DFT results

r2SCAN meta-GGA predicts that the tetragonal PbThN (102) surface in P4/nmm has a workfunction of 3.30 eV.
HSE06 hybrid DFT gives Sr8Ga16S31 in P1 a calculated E$_{g}$ (direct) of 2.80 eV.